{"compound": "lead rhenium oxide (Pb₂Re₂O₉)", "space_group": "C2/c, #15", "method": "HSE06", "theoretical least direct gap [eV]": 4.02, "theoretical band gap with spin-orbit coupling [eV]": 3.83}
{"compound": "tantalum vanadium oxide (Ta₃VO₈)", "space_group": "Cmmm, #65", "method": "r²SCAN", "net magnetic moment [μB per atom]": 0.0}
{"compound": "AgHgZnInSeS₃", "space_group": "P1, #1", "method": "r²SCAN", "energy above competing phases [meV/atom]": 31}
{"compound": "TiTa₂Re₂ intermetallic", "space_group": "I4/mmm, #139", "method": "GGA-PBEsol", "net magnetic moment [μB per atom]": 0.0}
{"compound": "Ba₂SiSb₄", "space_group": "Cm, #8", "method": "r²SCAN", "density [g/cm³]": 5.55, "energy above competing phases [meV/atom]": 151, "cohesive energy [eV/atom]": 3.32, "states at Fermi level [per eV per atom]": 0.28}
{"compound": "Nb4CP3", "space_group": "P63/mmc", "system": "spin-orbit: if heavy", "method": "linear response in r2SCAN", "electron-phonon coupling λ in r2SCAN, with any correction for spin-orbit coupling": 0.26}
{"compound": "W₄Se₅S₃", "space_group": "R3m, #160", "method": "HSE06", "theoretical band gap [eV]": 1.5}
{"compound": "GeS2", "space_group": "P-3m1", "system": "carriers: holes, per-atom: 0.1", "method": "r²SCAN", "remark": "the doped crystal may be unstable", "superconducting temperature with 0.1 holes per atom in r2SCAN [K]": 5.1, "superconducting temperature by anisotropic theory with 0.1 holes per atom in r2SCAN [K]": 5.3, "electron-phonon coupling λ with 0.1 holes per atom in r2SCAN": 0.86, "logarithmic mean energy of the phonons that couple with 0.1 holes per atom in r2SCAN [meV]": 7.9}